Calculated properties

rev-vdW-DF2 run on PF3 adsorbed on the Rh(100) surface finished: shortest adsorbate-to-substrate P–Rh bond distance = 2.14 Å, d(F–P) in the adsorbate = 1.58 Å